First-principles data

CaGe2O5 in Pbam, As substituting for O (site 1 of 4), 1 in 20; PBEsol; cell spin magnetic moment: 1 Bohr magnetons; maximum atom-resolved spin moment: 0.275 Bohr magnetons
antimony trisulfide (Sb$_2$S$_3$), neutral S-site vacancy (V$_\text{S}$) (site 2 of 3) in a sheet, 30-atom simulation cell, S-rich chemical potentials; PET-OMat-S (machine-learned potential); defect formation energy: 1.0 eV
TaMnGa2 in P4/mmm, neutral He interstitial, 32-atom cell, from the pure elements; r²SCAN; defect formation energy: 3.1 eV
Fe1 Ga1 Pt2 in I4/mmm, no. 139; LDA; theoretical band gap: 0.0 eV
Ga6Al2P3As5 in Pm, neutral As vacancy (site 2 of 5), 32-atom cell; r2SCAN+D3(BJ) (remark: doubtful); cell spin magnetic moment: 0.481 Bohr magnetons; maximum atom-resolved spin moment: 0.103 Bohr magnetons
La5 O1 Sn3 in Fmmm, no. 69, O-site Cl (Cl$_\text{O}$), 1 out of 4; r2SCAN+rVV10; substitution energy E$_{sub}$: 3.4 eV
Cd1 Hg2 S5 Zn2 in R3m, no. 160, (11$\bar{2}$0)-oriented surface, d$_{slab}$ = 6.0 Å; HSE06; theoretical minimum direct band gap: 2.481 eV
ZnV2O4 in I41/amd; PBEsol+DMFT (remark: not the ground state); largest screened d-shell local moment in the paramagnetic phase: 1.914 Bohr magnetons; largest instantaneous d-electron local moment: 2.138 Bohr magnetons